Computed values

| crystal | system | theory | remark | electron affinity χ [eV] |
|---|---|---|---|---|
| Al4TeSe2S | sheet, +1.5% biaxial strain in its plane | PBE+D3(BJ) | doubtful | 3.9 |
| GeSSe | free-standing 2D crystal | r²SCAN | doubtful | 5.8 |
| tin disulfide | free-standing 2D crystal, +0.75% equibiaxial in-plane strain | PBE0@PBE | - | 4.5 |
| thallium gallium telluride | free-standing 2D crystal, εyy = +1.5%, other strain components zero, y in-plane and ⊥ shortest lattice vector | GGA-PBE | doubtful | 4.1 |